trigonal HfNb7C6Si2 [P3m1], substitutional tungsten impurity at the niobium site (W_Nb) (site 5 of 7), doped with 14.3% tungsten by HSE06 => density of states within about 0.4 eV of the Fermi level 0.289 states/eV per atom
monoclinic V3Mo5N8 [P2/m], neutral vanadium-site vacancy (v_V) (site 1 of 2), 32-atom simulation cell, with respect to the elemental phases by r²SCAN => defect formation energy 1.62 eV
monoclinic CsSiTe3 [Cc], substitutional iodine impurity at the tellurium site (I_Te) (site 2 of 6), substituted fraction x = 1/24 by HSE06 => calculated widest gap near the Fermi level 0.911 eV, calculated gap between filled and empty levels 0.911 eV, net spin moment of the cell 1 μB, largest spin moment on one atom 0.246 μB
tetragonal SnGe2 [I-4m2] by r²SCAN => energy of formation 0.05 eV/atom
CaMg2CdTe4 [I4/mmm] by rMS-RPBEl => energy of formation -0.87 eV/atom
rhombohedral K2MnGeF6 [R-3] by HSE12 => calculated band gap 4.60 eV
trigonal CoGa2Al6 [P31m], neutral antisite aluminum on the gallium sublattice (Al_Ga), 54 atoms/cell by HSE06 => density of states within about 0.4 eV of the Fermi level 0.221 states/eV per atom
SnGeSe2 [P21/c], sheet, 2 layers by HSE06 => calculated smallest direct gap 1.835 eV
trigonal ordered Cs1.5Rb0.5K0.5Na0.5As [P3m1] by PET-OMat-S (machine-learned potential) => transverse speed of sound in a polycrystal 1.163 km/s, elastic Debye temperature 110.0 K
antiperovskite Sr3SnO, substitutional germanium impurity at the tin site (Ge_Sn), substituted fraction x = 1/7 by r²SCAN => lattice constant a 5.132 Å, mean distance from the doped site to its 12 nearest neighbours 3.600 Å, change in volume per atom -0.812 %
trigonal HfTiP [P31m], neutral phosphorus-site vacancy (V_P) (next to 6 Hf and 3 Ti), 27 atoms/cell by r²SCAN => mean outward shift of the defect site's first shell of neighbours -0.002 Å, largest shift of a host atom 0.128 Å
monoclinic BiSb2As5Te6 [Pm] by PBEsol => energy of mixing from Bi3As5Te6 and Sb3As5Te6 in the Pm structure 2.365 meV/atom
V3Mn [Fm-3m] by OFR2 (remark: doubtful: it includes the strain energy of another functional's geometry) => energy of formation -0.16 eV/atom
HfSnPtSe6, ultrathin sheet by PBEsol => electron affinity 4.85 eV
(100) tetragonal CsK2OsO4 surface [I-4m2], film thickness 16.0 Å by r2SCAN+rVV10 => electron affinity 3.14 eV
BiCoO3 [Pnma], neutral Bi-on-Co antisite, 40-atom cell by vdW-DF-cx => density of states within about 0.4 eV of the Fermi level 0.416 states/eV per atom, spin polarisation near the Fermi level 1.42 %, net spin moment of the cell 0.409 μB, largest spin moment on one atom 0.081 μB